First-principles data

[SevenNet-l3i5 (machine-learned potential)] Ti7W6 in R-3m: shear modulus (Hill average) = 32.00 GPa, Young's modulus (Hill average) = 90.14 GPa, elastic constant C11 = 261.4 GPa, elastic constant C12 = 150.3 GPa, elastic constant C13 = 128.9 GPa, elastic constant C33 = 179.8 GPa
[SevenNet-0 (machine-learned potential)] CsH3Cd2S2O10 in C2/m (remark: doubtful: it relaxed to a cell whose proportions differ from the given one's by over 8%): shear modulus (Hill average) = 9.77 GPa, Young's modulus (Hill average) = 24.24 GPa, Poisson's ratio (Hill average) = 0.241, longitudinal speed of sound in a polycrystal = 2.798 km/s, transverse speed of sound in a polycrystal = 1.635 km/s, elastic Debye temperature = 220.0 K